Task: estimate the r2SCAN+rVV10 result for erbium cobalt silicide (ErCoSi2) (I41/amd).
Answer: crystal density 7.52 g/cc, E_compound − E_competing phases 6 meV per atom and density of states at the Fermi energy 0.42 per eV per atom

Q: What does r²SCAN give for potassium strontium thorium oxide (K2Sr2ThO5) (C2/m)?
A: The crystal density is 5.31 g/cc, the E_compound − E_competing phases is 27 meV per atom and the E_coh per atom is 5.39 eV/atom.

Task: estimate the r²SCAN result for BaB2S4 (P4/nbm) (temperature: 300).
Answer: lattice thermal conductivity along the most conductive direction at room temperature (BTE, r2SCAN) 18.74 W/(m·K), mean κ_lat at room temperature with no phonon–isotope scattering (r2SCAN phonon BTE) 8.78 W/(m·K), relative weight of four-phonon processes in the scattering of heat-conducting phonons at room temperature (r2SCAN Boltzmann transport) 6 % and Λ at κ_cum/κ_L = 0.5 (r2SCAN phonon BTE, 300 K) 21.2 nm

Q: What does r²SCAN give for CaZn2Ge2 (I4/mmm)?
A: The magnetic moment per atom is 0.00 μB per atom.

Q: What does r²SCAN give for Ti5Si3O (P63/mcm)?
A: The phonon-limited resistivity at room temperature along the most conductive direction (r2SCAN) is 28.56 uOhm cm, the resistivity anisotropy ρ_max/ρ_min (r2SCAN) is 2.77, the Ziman resistivity ρ_e-ph at T = 77 K (r²SCAN) is 4.26 uOhm cm, the temperature coefficient of the phonon-limited resistivity at room temperature in r2SCAN is 0.411 % per K, the τ_Drude (300 K, r2SCAN) is 14.3 fs and the ħω_p (r²SCAN) is 2.63 eV.

Q: What does HSE give for KNaB2C2N2H6 (P-3m1)?
A: The computed lowest direct bandgap is 7.20 eV and the crystal density is 1.21 g/cc.

Q: What does r²SCAN give for Sn3O2F2 (P-421c)?
A: The magnetic moment per atom is 0.00 μB per atom.

Task: estimate the r2SCAN+rVV10 result for BaI3Br (Cm).
Answer: magnetic moment per atom 0.00 μB per atom